Calculated properties

| compound | space group | functional | result | measured |
|---|---|---|---|---|
| CrAsS3 | C2/m | hybrid DFT (HSE06) | computed least direct gap 1.12 eV | - |
| tetragonal rutile SnO2 | - | hybrid DFT (HSE06) | computed least direct gap 2.92 eV | band gap = 3.5 eV (approximate) |
| Mg3HgTe4 | I-42m | hybrid DFT (HSE06) | computed least direct gap 2.30 eV; computed band gap with spin-orbit coupling 2.01 eV | - |
| OsAl3 | P42/mnm | hybrid DFT (HSE06) | computed least direct gap 1.44 eV; computed band gap with spin-orbit coupling 0.85 eV | - |
| Sr2Bi2S5 | P-3m1 | hybrid DFT (HSE06) | computed least direct gap 1.79 eV | - |
| marcasite-type RuP2 | Pnnm | hybrid DFT (HSE06) | computed least direct gap 1.78 eV | - |
| Mg2CrNb2O8 | C2/c | r2SCANh | computed least direct gap 1.45 eV; density 4.74 g/cm³; energy above competing phases 71 meV/atom | - |
| Na2SrCl4 | Cmc21 | DFT (r2SCAN) | computed least direct gap 5.92 eV | - |